{"formula": "corundum (alumina)", "case": "complex formed by an Al vacancy and a Ge-for-Al substitution, charge -1, spin 1/2, about C1 symmetry, nucleus: Al with 6 O at 1.86 to 1.94 Å, 1.89 Å from the atom with the most spin", "xc": "r2SCAN on HSE06 geometries", "quadrupole coupling constant CQ(²⁷Al) [MHz]": -3.24, "net unpaired spin inside the atomic Voronoi polyhedron [electrons]": -0.006}
{"formula": "Na + Zr system (two neutral atoms in free space)", "case": "lowest electronic state found, positive if the Zr end is positive", "xc": "scalar-relativistic r2SCAN", "dipole moment at R = 0.5 Å [D]": 4.63, "dipole moment at R = 0.6 Å [D]": 2.24, "dipole moment at R = 0.7 Å [D]": 2.24, "dipole moment at R = 0.8 Å [D]": 2.11, "dipole moment at R = 0.9 Å [D]": 1.65, "dipole moment at R = 1 Å [D]": 1.22}
{"formula": "the gas-phase reaction GaCpCl2 → GaCl2 + Cp", "xc": "PBE0-D3(BJ)", "shortest Ga-C distance to the leaving ligand in the reactant [Å]": 2.108, "d_max(Ga-C) to the leaving ligand in the reactant [Å]": 3.138, "total Wiberg-Mayer bond order to the dissociating ligand": 1.08, "net Bader charge on the leaving group in the reactant [e]": -0.34, "vertical electronic dissociation energy (unrelaxed fragments) [kJ/mol]": 292}
{"formula": "amorphous Ti47N33O20 with one Ti atom replaced by W", "case": "mean over sites", "xc": "r2SCAN meta-GGA", "remark": "not checked against measurements; a learned potential made the glass; the electronic state varies in some hops; sites were chosen for an easy hop of the host's atom", "ΔE‡ for the hop into a neighboring Ti vacancy [eV]": 1.51, "vacancy-hop activation energy relative to Ti self-diffusion (migration barrier difference minus binding energy) [eV]": 0.91}
{"formula": "enolic acetylacetone (acacH) on clean Ti(0001)", "case": "coverage 0.84 per nm², intact", "xc": "r2SCAN+rVV10", "remark": "the slab's magnetism is unchecked; the slab's magnetism is probably much exaggerated; at best metastable, as a reacted form is lower in r2SCAN+rVV10", "adsorption-induced work function change [eV]": -0.70, "modulus of the adsorbate's Hirshfeld-projected spin magnetic moment [μB]": 0.38}
{"formula": "SiH3SiH* on Si-terminated NiSi2(111)", "xc": "r2SCAN+rVV10//rev-vdW-DF2", "remark": "the same calculation in rev-vdW-DF2 missed its lab check", "energy of formation from SiH4(g) and H2(g) [eV]": -0.54}
{"formula": "diamond cubic silicon", "case": "complex formed by F at an interstitial site and B at a substitutional site, in its lowest form at each charge", "xc": "HSE06 hybrid DFT", "defect relaxation volume for q = 0 [Å^3]": -5.0, "lower bound over defect orientations of the formation energy change per unit tensile biaxial strain in the (001) plane, defect charge 0 [meV/%]": 29, "maximum dE_f/dε over defect orientations for biaxial tensile strain in the (001) plane, charge state 0 [meV/%]": 44, "strain derivative of the defect formation energy for uniaxial stress along [110] (tensile strain positive), charge state 0, minimum over defect orientations [meV/%]": -32, "strain derivative of the defect formation energy for uniaxial stress along [110] (tensile strain positive), charge state 0, maximum over defect orientations [meV/%]": 67}
{"formula": "bare Ru(0001) as against amorphous SiO2 with 4.1 × 10¹⁴ OH/cm²", "case": "initial uptake of tricarbonyl(trimethylenemethane)ruthenium after the inhibitor acetylacetone (enol) (100 Pa; a layer with a one-molecule gap in each cell wherever it stays), precursor at 10 Pa", "xc": "transition-state theory on r2SCAN+rVV10 (no better than guessing on published processes)", "remark": "this method missed its lab check on sticking probabilities; first steps on ideal surfaces, not a film's selectivity; one patch of a glass that a learned potential made; the reference surface relaxed to a lower form; the slab has a lower form; this approach missed its lab check on selectivity; uptake on Ru(0001) is rough", "log10[uptake rate on Ru(0001) / uptake rate on SiO2] at 150 °C": 7.6}
{"formula": "rutile TiO2", "case": "(111) film at +2% biaxial strain, space group C2, the ideal rutile cell's axes a ≤ b", "xc": "r2SCAN+rVV10", "remark": "not checked against measurements; functionals give different space groups; undoped rutile TiO2 comes out much too soft", "average polar shift of Ti in the a direction [Å]": 0.001, "mean polar off-centring of titanium along the b axis [Å]": 0.001, "average Ti polar off-centering along c [Å]": 0.000, "ionic polarization calculated from formal charges [μC/cm²]": 0.2}
{"formula": "clean Ru(0001) surface", "case": "reaction Hf(NMe2)4 → C8H23HfN4* + H* (by C-H scission; Hf(NMe2)4 = tetrakis(dimethylamido)hafnium) at a full inhibitor layer of benzenethiol (bound by PhSH → C6H5* + S* + ½ H2; 1.9 per nm²), less one molecule per cell,, 1.57 nm² cell, gas at 10 Pa", "xc": "transition-state theory on optB88-vdW//r2SCAN+rVV10", "remark": "not checked against measurements; with estimated vibrations", "Arrhenius activation energy at 250 °C, relative to the adsorbed state [eV]": 0.60, "lg(k/s⁻¹) for the reaction starting from the adsorbed state, 250 °C": 7.3, "log10(k_−1/s⁻¹) for the reverse step at 250 °C": 4.9, "log10 γ (γ = reaction probability per collision) at 250 °C": -1.0}
{"formula": "amorphous In-Ga-Zn-O (In:Ga:Zn = 1:3:2)", "case": "O atom (bonded to 2 Ga and 2 Zn; 3.79 Å from the defect) at an O vacancy holding one H (charge -1; as H on metal; the missing O was bonded to 3 Ga; nearest metals Ga at 1.4 Å, In at 2.1 Å, Zn at 2.4 Å, Ga at 3.3 Å and Ga at 3.4 Å)", "xc": "HSE06 on r2SCAN geometries", "remark": "such values missed their lab check; a learned potential made the glass; metals trap two of the electrons, and in HSE06 such forms are almost never as stable as charge +1", "¹⁷O NMR quadrupolar coupling parameter C_Q [MHz]": -2.48}
{"formula": "gas-phase reaction IrCl3 + H2 → IrHCl2 + HCl", "xc": "ωB97M-V", "remark": "not checked against measurements; oxidative addition wasn't searched", "ΔH^‡ at 298 K for one step, referenced to isolated reactants [kJ/mol]": 33.1, "activation Gibbs energy ΔG‡ at 298 K and 1 bar for a single step, with separated reactants as the zero of energy [kJ/mol]": 64, "activation Gibbs energy ΔG‡ at 500 K and 1 bar for a single step, with separated reactants as the zero of energy [kJ/mol]": 86, "activation Gibbs energy ΔG‡ at 700 K and 1 bar for a single step, with separated reactants as the zero of energy [kJ/mol]": 108, "activation entropy ΔS‡ at 298 K and 1 bar, elementary step, referenced to the isolated reactants [J/(mol K)]": -104}
{"formula": "gas-phase TiCl2(OH)2 fragmenting into TiCl(OH)2 and atomic chlorine", "xc": "B2GP-PLYP-D3(BJ)//ωB97X-D3(BJ)", "remark": "not checked against measurements", "bond dissociation energy D_0 [eV]": 4.11}
{"formula": "GaAs", "sg": "F-43m", "case": "Si on As's site at the Ga core of the 30° Shockley partial, Burgers vector 1/6⟨112⟩, line along ⟨110⟩, glide plane (111), core structure: glide set, with its core atoms paired along the line, one defect per 16.0 Å of line", "xc": "HSE06 on r2SCAN geometries", "remark": "not checked against measurements; includes the potential of a charged line, which depends on the cell", "core-site defect level (+1/-1) above bulk Ev [eV]": 0.69}
{"formula": "silicon carbide (SiC)", "sg": "P6_3mc", "case": "double Shockley-type stacking fault (DSSF) with Zhdanov notation (6,2) on (0001), 4H polytype, Zhdanov numbers counted towards the Si face, with 2×10²⁰ free holes per cm³", "xc": "LDA on r2SCAN geometries", "remark": "not checked against measurements", "fault energy per unit area [mJ/m²]": 19.2}
{"formula": "a-Ga-Zn-O (cation ratio Ga:Zn = 1:5)", "case": "O atom (bonded to 4 Zn; 3.76 Å from the defect) at interstitial H (charge -1; as a hydroxyl; nearest metals Zn at 2.4 Å, Zn at 2.4 Å, Zn at 2.6 Å, Zn at 2.6 Å and Zn at 3.3 Å)", "xc": "LAK on r2SCAN geometries", "remark": "such values missed their lab check; a learned potential made the glass; it may ionize in a larger cell; metals trap two of the electrons, and in HSE06 such forms are almost never as stable as charge +1; includes a lasting rearrangement of the glass", "¹⁷O NMR quadrupolar coupling parameter C_Q [MHz]": 0.54}
{"formula": "MoF2 adsorbed on Si-terminated tetragonal MoSi2(112)", "xc": "rev-vdW-DF2", "remark": "the surface itself rearranges; some starts fell apart, so it may be short-lived", "net QTAIM charge on the adsorbate [e]": -1.35, "work function change upon adsorption at one adsorbate per 1.24 nm² [eV]": -0.11, "highest harmonic wavenumber of the adsorbate [cm⁻¹]": 498}
{"formula": "clean TiN (100) facet", "case": "reaction Ru(dmbd)(CO)3 → Ru(dmbd)(CO)2* + CO* (Ru(dmbd)(CO)3 = tricarbonyl(2,3-dimethylbutadiene)ruthenium) at a full inhibitor layer of acetylacetone (enol) (bound by Hacac → C5H7O2* + ½ H2; 3.4 per nm²), less one molecule per cell,, 1.78 nm² cell, gas at 10 Pa", "xc": "transition-state theory on r2SCAN+rVV10", "remark": "not checked against measurements; its electronic state is in doubt; with estimated vibrations", "Arrhenius activation energy at 250 °C, relative to the adsorbed state [eV]": 1.01, "log10 of the attempt frequency for reaction from the adsorbed state in s⁻¹ at 250 °C": 11.8, "lg(k/s⁻¹) for the reaction starting from the adsorbed state, 250 °C": 2.0, "log10 of the one-way (forward) rate per site in s⁻¹ at 250 °C, with no reverse reaction": -8.8}
{"formula": "InGaZnO4 in the amorphous phase", "case": "O atom (bonded to 1 Ga and 3 Zn; 3.38 Å from the defect) at interstitial H (charge +1; as a hydroxyl; nearest metals Zn at 2.4 Å, In at 2.7 Å, In at 2.9 Å, Zn at 2.9 Å and In at 2.9 Å)", "xc": "r2SCAN meta-GGA", "remark": "not checked against measurements; a learned potential made the glass; includes a lasting rearrangement of the glass; without the cell's charged background, about 0.2 eV higher per unit of positive charge; with the core hole its sign may differ", "initial-state O 1s core-level binding energy shift relative to the O average in the defect-free film [eV]": 0.12, "initial-state chemical shift of the O 1s XPS binding energy from the same atom's defect-free value [eV]": -0.35}
{"formula": "Hf0.5Zr0.5O2:Ti (Pca2₁, Ti on 6.25% of cation sites)", "case": "(001) film at -2% biaxial strain, one quasi-random Hf15Zr15Ti2O64 cell", "xc": "HSE06 on r2SCAN+rVV10 geometries", "remark": "not checked against measurements", "computed E_gap (counting any defect levels) [eV]": 4.74}
{"formula": "Hf0.5Zr0.5O2, tetragonal, S.G. P42/nmc, 18.8% of cation sites occupied by Ge", "case": "stress-free, one quasi-random Hf13Zr13Ge6O64 cell", "xc": "HSE06 hybrid DFT", "remark": "not checked against measurements; the tetragonal cell is distorted, and is tetragonal only on average", "orientationally averaged ε∞": 4.41}
{"formula": "gas-phase dissociative ionization e⁻ + HfF4(PMe3) → HfF3(PMe3) + F⁺ + 2 e⁻", "xc": "PBE0-D3(BJ)//ωB97X-D3(BJ)", "remark": "not checked against measurements", "thermodynamic threshold (T = 0 K) [eV]": 24.21}
{"formula": "clean W(110) surface", "case": "reaction HfCl4 → HfCl3* + Cl* at a full inhibitor layer of isopropanol (bound by iPrOH → C3H7O* + ½ H2; 4.0 per nm²), 1.48 nm² cell", "xc": "optB88-vdW//r2SCAN+rVV10", "remark": "not checked against measurements; the inhibitors move aside, over an unknown barrier", "reaction energy before product desorption, relative to the separated reactants [eV]": -0.73}
{"formula": "OH-terminated wz-CoO(0001), 5.7 bridge-bonded OH per nm², a model for cobalt's native oxide", "case": "reaction Mo(CO)6 → Mo(CO)5* + CO, 1.40 nm² cell", "xc": "optB88-vdW//r2SCAN+rVV10", "remark": "not checked against measurements; this method nearly closes the oxide's gap", "reaction energy before product desorption, relative to the separated reactants [eV]": -0.29, "reaction energy between isolated reactants and isolated products [eV]": 0.24, "ΔE_des (gaseous product) [eV]": 0.53}